According to mBJ, Mg3Zn2Se2Te3 in Imm2 has an electron effective mass of 0.24 electron masses.
According to PBEsol, HfN$_{4}$VZr$_{2}$ in P2/m has a formation energy of -1.67 eV per atom.
At the PBEsol level, AlCo$_{2}$NiTi$_{2}$ in P2/m shows a volume of 12.4 Å³ per atom.
According to PET-OMAD-S (machine-learned potential), AgAl$_{2}$BaSi in I4mm has a volume of 21.6 Å³ per atom.